{"formula": "PbSnSSe", "sg": "Pm, monoclinic", "xc": "HISS", "computed widest gap near the Fermi level [eV]": 1.194, "computed gap between filled and empty levels [eV]": 1.194}
{"formula": "Al6As5Sb", "sg": "R3, rhombohedral", "case": "substitutional phosphorus on the antimony site, 1 of 4 replaced", "xc": "PBEsol", "computed widest gap near the Fermi level [eV]": 1.458, "computed gap between filled and empty levels [eV]": 1.458}
{"formula": "MnS2O6F2", "sg": "P-3, trigonal", "case": "neutral sulfur vacancy, 33-atom host supercell", "xc": "HSE06", "remark": "doubtful", "computed widest gap near the Fermi level [eV]": 2.856, "computed gap between filled and empty levels [eV]": 2.856, "net spin moment of the cell [μB]": 9, "largest spin moment on one atom [μB]": 3.686}
{"formula": "Cd2Hg3Zn2Te7", "sg": "Cm", "case": "neutral Te vacancy (site 2 of 7), 42-atom cell", "xc": "HSE06", "remark": "doubtful", "computed widest gap near the Fermi level [eV]": 0.366}